{"compound": "trigonal BeCN2", "space_group": "P-3c1", "method": "DFT-r2SCAN", "E_form [eV/atom]": -0.58}